Computed values

PBEsol+DMFT predicts that a neutral As-site vacancy (4-fold site) in Mn₂Cu₂Ca₃As₄ (space group P3̄m1, trigonal) (33-atom cell) has a max. long-lived d moment (PM state) of 3.963 μ_B and a max. instantaneous d moment of 4.045 μ_B.

MGGAC predicts that a sheet of HfSSe (space group P21/m) (2 layers) has a VBM depth below vacuum of 6.5 eV.

DFT (PBEsol) predicts that VTi₂WO₈ (space group Cmmm, orthorhombic) (remark: not the ground state) has a ΔH_f of -2.7 eV atom⁻¹.

r2SCAN meta-GGA predicts that a substitutional Ag impurity at the Cu site in Cu₂NpGe₂ (space group I4/mmm, tetragonal) (1 in 10) (remark: doubtful: the cells may be in different spin or electronic states, so their differences needn't come from the stated change) has a density of electronic states g(E) within roughly 0.4 eV on either side of the Fermi level of 0.313 states/eV per atom and an electron spin polarization in an energy window around E_F of 31.83 %.

SOGGA predicts that a VTiO₄(010) slab (space group Imm2, orthorhombic) (9.4 Å film) has an E_vac − E_F of 4.4 eV.

r2SCAN+rVV10 gives a substitutional Bi impurity at the Te site in Sc₂Se₂Te (space group Immm, orthorhombic) (1 in 9) a ΔE_sub of 2.1 eV.

r2SCAN+D3(BJ) predicts that I substituting for Se (site 3 of 3) in CdZn2Se3 (space group Cc) (1 in 18) (remark: doubtful: it includes the strain energy of another functional's geometry) has a ΔE_sub of 1.9 eV.

HISS gives α-SnO (space group P4/nmm) a density of electronic states g(E) within roughly 0.4 eV on either side of the Fermi level of 0.014 states/eV per atom.

MACE-MPA-0 (machine-learned potential) gives a substitutional O impurity at the B site in Pt₃B (space group P6₃22, hexagonal) (1 in 6) a ΔE_sub of 1.7 eV.

TM gives a substitutional Pt impurity at the Ni site in Ni₂Rh₇ (space group P3̄1m, trigonal) (1 in 6) (remark: doubtful) a net spin magnetization integrated over the cell of 7.437 μ_B.

r2SCAN meta-GGA gives P substituting for Si (next to 2 Ge and 2 Si) in GeSi2 (space group P2/m) (1 in 16) a ΔE_sub of 0.4 eV.

r2SCAN meta-GGA gives a substitutional Pb impurity at the Ca site in AuCaSrN (space group P2₁/m, monoclinic) (1 in 8) (remark: doubtful) a ΔE_sub of 1.8 eV.

r2SCAN+D3(BJ) gives an atomically thin sheet of Zr₄S₅SeTe₂ (space group Pm, monoclinic) (2 layers) (remark: doubtful) a VBM depth below vacuum of 5.4 eV.

HSE06 hybrid DFT predicts that Sn₂Ge₃SeTe₄ (space group R3m, rhombohedral) has a calculated minimum direct band gap of 0.809 eV.

r2SCAN meta-GGA gives the (10-10) surface of ZrAu2Al (space group P63/mmc) (11.5 Å film) an E_vac − E_F of 4.0 eV.

r2SCAN meta-GGA gives GaAlK₂Se₄ (space group C2, monoclinic) a volume per atom of 30 Å³ per atom.